{"formula": "diamond-cubic Ge", "case": "substitutional In dopant complexed with a substitutional Sb dopant, in its lowest form at each charge", "xc": "HSE06", "algebraically smallest eigenvalue of P_ij, the elastic dipole tensor, in the 0 charge state (positive if the crystal expands) [eV]": 9.2, "intermediate eigenvalue of the elastic dipole tensor in charge state 0 (positive for lattice expansion) [eV]": 10.4, "highest principal component of the elastic dipole tensor, P_max (charge state 0, positive for expansion of the host) [eV]": 10.4}
{"formula": "α-Al2O3", "sg": "R-3c", "case": "Si atom occupying an Al lattice site complexed with a Si atom occupying an Al lattice site, in its lowest form at each charge", "xc": "DD-r²SCAN", "remark": "the pair may not be bound; not checked against measurements", "algebraically smallest eigenvalue of P_ij, the elastic dipole tensor, in the +2 charge state with E_F at the valence-band edge (positive if the crystal expands) [eV]": -14.1, "middle principal elastic dipole moment at charge +2, Fermi level at VBM (sign convention: positive expands the crystal) [eV]": -13.8, "P_max(q = +2, E_F = E_VBM), largest eigenvalue of the elastic dipole tensor (positive = expansion) [eV]": 3.9}
{"formula": "4H-SiC", "sg": "P63mc", "case": "Al atom occupying a Si lattice site complexed with an As atom occupying a Si lattice site, in its lowest form at each charge", "xc": "r2SCAN", "remark": "not checked against measurements", "algebraically smallest eigenvalue of P_ij, the elastic dipole tensor, in the 0 charge state (positive if the crystal expands) [eV]": 7.7, "intermediate eigenvalue of the elastic dipole tensor in charge state 0 (positive for lattice expansion) [eV]": 7.9, "highest principal component of the elastic dipole tensor, P_max (charge state 0, positive for expansion of the host) [eV]": 8.0}
{"formula": "rutile GeO2", "sg": "P42/mnm", "case": "Pd on Ge's site, in its lowest form at each charge", "xc": "DD-r²SCAN", "remark": "the supercell may bias an open shell's anisotropy; not checked against measurements", "algebraically smallest eigenvalue of P_ij, the elastic dipole tensor, in the -1 charge state with E_F at the valence-band edge (positive if the crystal expands) [eV]": 7.3, "middle principal elastic dipole moment at charge -1, Fermi level at VBM (sign convention: positive expands the crystal) [eV]": 16.7, "P_max(q = -1, E_F = E_VBM), largest eigenvalue of the elastic dipole tensor (positive = expansion) [eV]": 18.6}
{"formula": "monoclinic HfO2", "sg": "P21/c", "case": "Lu atom occupying a Hf lattice site complexed with a S atom occupying an O lattice site, in its lowest form at each charge", "xc": "r2SCAN", "remark": "not checked against measurements", "algebraically smallest eigenvalue of P_ij, the elastic dipole tensor, in the -1 charge state with E_F at the valence-band edge (positive if the crystal expands) [eV]": 1.0, "middle principal elastic dipole moment at charge -1, Fermi level at VBM (sign convention: positive expands the crystal) [eV]": 15.0, "P_max(q = -1, E_F = E_VBM), largest eigenvalue of the elastic dipole tensor (positive = expansion) [eV]": 28.3}
{"formula": "wurtzite AlN", "sg": "P63mc", "case": "Li on Al's site next to Li on Al's site, in its lowest form at each charge", "xc": "HSE06", "remark": "the spin is unsure; not checked against measurements", "algebraically smallest eigenvalue of P_ij, the elastic dipole tensor, in the -1 charge state with E_F at the valence-band edge (positive if the crystal expands) [eV]": 5.6, "middle principal elastic dipole moment at charge -1, Fermi level at VBM (sign convention: positive expands the crystal) [eV]": 7.6, "P_max(q = -1, E_F = E_VBM), largest eigenvalue of the elastic dipole tensor (positive = expansion) [eV]": 23.3}
{"formula": "monoclinic ZrO2", "sg": "P21/c", "case": "Al atom occupying a Zr lattice site complexed with an Al atom occupying a Zr lattice site, in its lowest form at each charge", "xc": "r2SCAN", "remark": "not checked against measurements", "algebraically smallest eigenvalue of P_ij, the elastic dipole tensor, in the 0 charge state (positive if the crystal expands) [eV]": -28.9, "intermediate eigenvalue of the elastic dipole tensor in charge state 0 (positive for lattice expansion) [eV]": -13.2, "highest principal component of the elastic dipole tensor, P_max (charge state 0, positive for expansion of the host) [eV]": -1.3}
{"formula": "Si-I", "case": "substitutional Ga dopant complexed with an interstitial Fe atom, in its lowest form at each charge", "xc": "r2SCAN", "algebraically smallest eigenvalue of P_ij, the elastic dipole tensor, in the 0 charge state (positive if the crystal expands) [eV]": 3.0, "intermediate eigenvalue of the elastic dipole tensor in charge state 0 (positive for lattice expansion) [eV]": 3.0, "highest principal component of the elastic dipole tensor, P_max (charge state 0, positive for expansion of the host) [eV]": 4.2}
{"formula": "β-Ga2O3", "sg": "C2/m", "case": "Be on Ga's site next to Ti on Ga's site, in its lowest form at each charge", "xc": "r2SCAN", "remark": "the supercell may bias an open shell's anisotropy; not checked against measurements", "algebraically smallest eigenvalue of P_ij, the elastic dipole tensor, in the +1 charge state with E_F at the valence-band edge (positive if the crystal expands) [eV]": -7.5, "middle principal elastic dipole moment at charge +1, Fermi level at VBM (sign convention: positive expands the crystal) [eV]": -6.9, "P_max(q = +1, E_F = E_VBM), largest eigenvalue of the elastic dipole tensor (positive = expansion) [eV]": -5.3}
{"formula": "zircon-type ZrSiO4", "case": "La atom occupying a Zr lattice site complexed with a N atom occupying an O lattice site, in its lowest form at each charge", "xc": "r2SCAN", "remark": "the pair may not be bound; not checked against measurements", "algebraically smallest eigenvalue of P_ij, the elastic dipole tensor, in the -2 charge state with E_F at the valence-band edge (positive if the crystal expands) [eV]": 28.4, "middle principal elastic dipole moment at charge -2, Fermi level at VBM (sign convention: positive expands the crystal) [eV]": 28.6, "P_max(q = -2, E_F = E_VBM), largest eigenvalue of the elastic dipole tensor (positive = expansion) [eV]": 35.1}
{"formula": "α-quartz SiO2", "sg": "P3221", "case": "Sn atom occupying a Si lattice site complexed with a Zr atom occupying a Si lattice site, in its lowest form at each charge", "xc": "r2SCAN", "remark": "the pair may not be bound; not checked against measurements", "algebraically smallest eigenvalue of P_ij, the elastic dipole tensor, in the 0 charge state (positive if the crystal expands) [eV]": 4.6, "intermediate eigenvalue of the elastic dipole tensor in charge state 0 (positive for lattice expansion) [eV]": 5.9, "highest principal component of the elastic dipole tensor, P_max (charge state 0, positive for expansion of the host) [eV]": 14.1}
{"formula": "wurtzite GaN", "case": "Si atom occupying a Ga lattice site complexed with a Ga vacancy, in its lowest form at each charge", "xc": "HSE06", "remark": "not checked against measurements", "algebraically smallest eigenvalue of P_ij, the elastic dipole tensor, in the -2 charge state with E_F at the valence-band edge (positive if the crystal expands) [eV]": -5.0, "middle principal elastic dipole moment at charge -2, Fermi level at VBM (sign convention: positive expands the crystal) [eV]": -2.0, "P_max(q = -2, E_F = E_VBM), largest eigenvalue of the elastic dipole tensor (positive = expansion) [eV]": -1.1}